* Ba2BiTaO6 (R-3), Ge substituting for Ta, 1 in 4: r2SCAN+D3(BJ) substitution energy 6.30 eV
* Ruddlesden–Popper Sr3Ti2O7 (I4/mmm), Re substituting for Sr (9-fold site), 1 in 12: MACE-MPA-0+D3(BJ) (machine-learned potential) substitution energy 7.98 eV
* wurtzite CdSe (P63mc), Re substituting for Cd, 1 in 18: HSE06 (remark: doubtful: it includes the strain energy of another functional's geometry) substitution energy 4.89 eV
* Zr5Te4 (I4/m), Y_{Zr} (12-fold site), 1 in 15: HSE06 substitution energy 0.57 eV
* ilmenite-type ZnSnO3 (R-3), Se substituting for Sn, 1 in 8: r2SCAN+rVV10 substitution energy 4.70 eV
* PtAgCu2 (I4/mmm), Au substituting for Cu, 1 in 16: vdW-DF2 (remark: doubtful: it includes the strain energy of another functional's geometry) substitution energy 0.31 eV
* HfZrCN (I-4m2), P_{C}, 1 in 8: HSE06 substitution energy 1.41 eV
* BaLaAl2Ge2 (P-3m1), Hg substituting for Al, 1 in 8: vdW-DF-cx (remark: doubtful: it includes the strain energy of another functional's geometry) substitution energy -0.51 eV
* MoReS3Se (Pmm2), Bi substituting for Re (next to 4 S and 2 Se), 1 in 4: vdW-DF3-opt1 (remark: doubtful: it includes the strain energy of another functional's geometry) substitution energy 3.01 eV
* BaLaAuTe3 (Cmcm), Co_{Au}, 1 in 6: r²SCAN substitution energy 0.60 eV
* PtAgCu8Al2 (P1), In_{Ag}, 1 in 4: PBEsol substitution energy 0.05 eV
* 1T-ZrTe2 (P-3m1), Cu substituting for Zr, 1 in 9: r2SCAN+rVV10 (remark: doubtful: it includes the strain energy of another functional's geometry) substitution energy 4.34 eV
* chalcopyrite copper indium selenide, Cl_{Se}, 1 in 16: r²SCAN substitution energy 0.72 eV
* pentaniobium trisilicide (Nb5Si3) (P63/mcm), Pt_{Si}, 1 in 12: OFR2 (remark: doubtful: it includes the strain energy of another functional's geometry) substitution energy 0.54 eV
* RbAuTe (P63/mmc), I_{Te}, 1 in 8: MACE-MPA-0+D3(BJ) (machine-learned potential) substitution energy -0.17 eV
* Pb4S2SeTe (Pmm2), I_{Te}, 1 in 4: HSE06 (remark: doubtful: it includes the strain energy of another functional's geometry) substitution energy 0.47 eV
* VMo7 (P4/mmm), Cr substituting for V, 1 in 4: PBEsol substitution energy 0.77 eV
* niobium digermanide (NbGe2) (P6422), W_{Nb}, 1 in 9: PBEsol substitution energy 1.39 eV
* Mg6YAg4 (P-6m2), Au_{Mg} (4-fold site), 1 in 18: PBEsol substitution energy -0.56 eV
* Sc2VNi9 (P4/mmm), Zr_{V}, 1 in 4: SevenNet-0 (machine-learned potential) substitution energy -0.72 eV
* Sc3Zn4Si2 (P31m), In_{Si}, 1 in 6: OFR2 (remark: doubtful: it includes the strain energy of another functional's geometry) substitution energy 0.95 eV
* kesterite copper zinc tin selenide, Sc_{Sn}, 1 in 5: optB88-vdW (remark: doubtful: it includes the strain energy of another functional's geometry) substitution energy -2.79 eV
* Cu3Si (Pmmn), Fe substituting for Cu (site 1 of 2), 1 in 24: HSE06 (remark: doubtful: it includes the strain energy of another functional's geometry) substitution energy 0.42 eV
* MgLaAgIn (F-43m), Pb_{In}, 1 in 8: PBEsol substitution energy 0.05 eV
* Ga6P5As (P31m), C_{P} (site 1 of 2), 1 in 15: mBEEF (remark: doubtful: it includes the strain energy of another functional's geometry) substitution energy 2.95 eV
* Hf2PdAl3 (P63/mmc), Sn_{Al}, 1 in 18: rMS-RPBEl (remark: doubtful: it includes the strain energy of another functional's geometry) substitution energy 0.50 eV
* CaYAgS3 (C2/m), Se substituting for S (next to 4 Ag and 2 Y), 1 in 18: HSE06 substitution energy 0.26 eV
* IrCuIn4 (Fmmm), Fe_{Cu}, 1 in 4: r²SCAN (remark: doubtful: it includes the strain energy of another functional's geometry) substitution energy 0.32 eV
* PdGa5 (I4/mcm), Au_{Pd}, 1 in 4: MS1 (remark: doubtful: it includes the strain energy of another functional's geometry) substitution energy 1.17 eV
* Ta3Mo3CN3 (P4mm), vanadium substituting for Mo (next to 2 N), 1 in 12: HSE06 substitution energy -0.39 eV
* Hf3Ge2 (P4/mbm), Au_{Ge}, 1 in 12: LDA (remark: doubtful: it includes the strain energy of another functional's geometry) substitution energy 1.17 eV
* Ta3AlB8 (P6/mmm), Ti_{Ta} (site 1 of 2), 1 in 12: PET-OMat-S (machine-learned potential) substitution energy -1.59 eV